HCOOH* → CHOH* + O* step on an Ru(0001) slab with 3.1 Me-amd per nm² already adsorbed, 1.59 nm² cell, Me-amd: N,N'-dimethylacetamidinate by r2SCAN+rVV10//rev-vdW-DF2 (remark: the same calculation in rev-vdW-DF2 missed its lab check on clean surfaces' barriers; it binds differently on the clean surface; the clean surface's cell may differ in width) → ΔΔE_TS (covered − clean, each vs. gas phase) 0.68 eV
the reaction MoO2F2* → MoOF2* + O* on Mo(110) precovered with 14.3 Zn per nm², 1.12 nm² cell by rev-vdW-DF2 (remark: this method missed its lab check on clean surfaces' barriers; the barrier may be too high, as the path starts above the reactants' lowest state; the clean surface was searched harder than the layer) → ΔΔE_TS (covered − clean, each vs. gas phase) 4.21 eV
dissociation of adsorbed AlH(CH3)2 into adsorbed AlH(CH3) and CH3 on Al-terminated RuAl(100) with 22.3 preadsorbed Ru atoms per nm², A = 1.07 nm² by rev-vdW-DF2 (remark: this method missed its lab check on clean surfaces' barriers; the layer has a lower arrangement that the search missed; the program warned about an electronic state; the layer is metastable; further bonds break past the saddle) → ΔΔE_TS (covered − clean, each vs. gas phase) -2.85 eV
reaction Cu(dmap)2(a) → Cu(CH3N(CH3)CH2C(CH3)O)(dmap)(a) + H(a) on Al-terminated θ-CuAl2(001) predosed with 2.7 CH3CH(CH2)CH3 per nm², 1.83 nm² cell, dmap: 1-dimethylamino-2-propoxide by RPBE//rev-vdW-DF2 (remark: the surface itself rearranges; the search may have missed a lower arrangement of the layer; it binds differently on the clean surface) → ΔΔE_TS (covered − clean, each vs. gas phase) 2.67 eV
reaction Ir(CH2CHCHCH2)(Cp)* → Ir(CH2CHCCH2)(Cp)* + H* on Ir(211) precovered with 7.7 O per nm², A = 1.82 nm² by rev-vdW-DF2 (remark: this method missed its lab check on clean surfaces' barriers; the barrier may be too high, as the path starts above the reactants' lowest state; the clean surface was searched harder than the layer; it binds differently on the clean surface) → ΔΔE_TS (covered − clean, each vs. gas phase) 3.22 eV
reaction Rh(hfac)(CO)2* → Rh(hfac)(CO)* + CO* on Rh(211) precovered with 5.6 NH per nm², 1.78 nm² cell, hfac: hexafluoroacetylacetonate by r2SCAN+rVV10//rev-vdW-DF2 (remark: the same calculation in rev-vdW-DF2 missed its lab check on clean surfaces' barriers; the slab's lower magnetic state isn't used; it binds differently on the clean surface) → ΔΔE_TS (covered − clean, each vs. gas phase) 1.57 eV
reaction Ni(CH2CHCH2)2* → Ni(CH2CHCH2)(CH2CCH2)* + H* on Ni-terminated δ-Ni2Si(100) (axes b < a < c) precovered with 8.6 SiCl per nm², A = 1.05 nm² by optB88-vdW//rev-vdW-DF2 (remark: the same calculation in rev-vdW-DF2 missed its lab check on clean surfaces' barriers; the layer has a lower arrangement that the search missed; the surface itself rearranges; the layer rearranges into a higher form than its reference, and a lower one may exist; the barrier may be too low, as DFT didn't follow the whole path; the clean surface was searched harder than the layer; it binds differently on the clean surface) → ΔΔE_TS (covered − clean, each vs. gas phase) 5.90 eV